## rubidium beryllium scandium oxide RbBeScO3 [P21/m, No. 11]
r2SCAN results
shortest Be–O bond length: 1.57 Å
shortest Sc–O bond length: 2.06 Å
shortest Rb–O bond length: 2.86 Å

## Y3RhIn3Ge2 [P-62m]
r2SCAN results
Bader partial charge averaged over Y sites: 1.61 e
Bader partial charge averaged over Rh sites: -1.40 e
Bader partial charge averaged over In sites: -0.08 e
Bader partial charge averaged over Ge sites: -1.60 e